SrO [P6_3/mmc, No. 194], (11-212) surface by r²SCAN (remark: on (1 1 −2 12), C next to Sr, H to O) => energy of CH4's fragments side by side in r2SCAN -0.06 eV